DFT results

Formula, Space group, System, Functional, Remark, A_iso(¹³C) [MHz], b(¹³C) (where A∥ = a + 2b) [MHz], Integrated spin magnetization in the atom's Voronoi volume [electrons]
4H-SiC, P63mc, "B_Si–Mg_Si center, 4H polytype, charge -2, spin 1/2, on the quasi-cubic site of Si and the quasi-cubic site of Si, about C1 symmetry, nucleus: C with 1 B at 1.78 Å and 3 Si at 1.88 to 1.90 Å, 2.63 Å from the atom with the most spin", PBEsol on HSE06 geometries, -, 45.2, 8.56, 0.086
C, Fd-3m, "N_C–V_C center, charge 0, spin 1/2, about Cs symmetry, nucleus: C with 4 C at 1.53 to 1.55 Å, 4.41 Å from the atom with the most spin", PBEsol on HSE06 geometries, may be spin-contaminated, -13.4, -2.33, -0.019